Calculated properties

Task: estimate the RPBE//rev-vdW-DF2 result for the dissociation of adsorbed MoOBr into adsorbed MoBr and O on Mo/Si-terminated tetragonal MoSi2(110) (remark: the saddle has no imaginary mode on a rigid slab).
Answer: E_a from the adsorbed reactant 1.36 eV

Q: What does optB88-vdW//rev-vdW-DF2 give for CH3CH(CH3)OH* → CH3C(CH3)OH* + H* on acac-precovered Ru(0001) (2.5 acac/nm²) (1.59 nm² cell, acac: acetylacetonate) (remark: the same calculation in rev-vdW-DF2 missed its lab check on clean surfaces' barriers; the barrier may be too high, as the path starts above the reactants' lowest state)?
A: The E_a from the adsorbed reactant is 1.46 eV and the apparent activation barrier, referenced to the gas-phase reactant is 0.33 eV.